Simulation summary

ordered Ta0.75Nb0.25W in Pmmm
functional: HLE17
density of states N(E) averaged over approximately E_F ± 0.4 eV: 0.749 states/eV per atom

MoSi2-type Au2Al, lead substitutional on aluminum, 1 out of 9
functional: HSE12
density of states N(E) averaged over approximately E_F ± 0.4 eV: 0.236 states/eV per atom

La3RuIn in R3c, Mg substituting for In, 1 in 6
functional: GGA-PBEsol
density of states N(E) averaged over approximately E_F ± 0.4 eV: 0.887 states/eV per atom

ordered Sn0.5Ge0.25Si0.25 in P6_3mc, neutral tin monovacancy (next to 1 Ge and 3 Sn), supercell size: 32 atoms
functional: GGA-PBEsol
density of states N(E) averaged over approximately E_F ± 0.4 eV: 0.292 states/eV per atom